compound & symmetry & system & method & remark & result \\
\hline
Sr₃TaNbO₈ & R3m, no. 160 & - & r²SCAN & - & mean electron mass 0.44 electron masses \\
CoNiCu₃Al₅ & P4mm, no. 99 & neutral aluminum-on-cobalt antisite defect, 40-atom cell, chemical potentials of the pure elements & r2SCAN+rVV10 & - & defect formation energy 2.27 eV \\
SrY₂Ni₄Ga₂ & C2/m, no. 12 & neutral nickel vacancy defect (9-fold site), 27 atoms/cell & r²SCAN & - & mean outward shift of the defect site's first shell of neighbours 0.045 Å; largest shift of a host atom 0.139 Å \\
NaPdPS₄ & Fmmm, no. 69 & neutral sulfur vacancy defect, 28-atom cell, chemical potentials of the pure elements & MS2 & doubtful: it includes the strain energy of another functional's geometry & defect formation energy 1.82 eV \\
CaPtAs & Pmc21 & (110) surface, 11.7 Å film & EV93 & - & ionization potential 3.37 eV \\
ScRh₂CoB & P4/mmm, no. 123 & neutral rhodium-on-boron antisite defect, 30 atoms/cell & HSE06 & - & density of states within about 0.4 eV of the Fermi level 0.215 states/eV per atom; spin polarisation near the Fermi level -26.62 %; net spin moment of the cell 10.54 μB; largest spin moment on one atom 2.153 μB \\
rhombohedral BaBiO₃ & R3̄, no. 148 & - & HSE06 & - & density of states within about 0.4 eV of the Fermi level 0.004 states/eV per atom \\
Sc₂BiSbTe₆ & P1, no. 1 & substitutional arsenic on the tellurium site (site 4 of 6), 1 out of 18 & DSH & - & calculated widest gap near the Fermi level 0.398 eV; calculated gap between filled and empty levels 0.351 eV; net spin moment of the cell 1 μB; largest spin moment on one atom 0.422 μB \\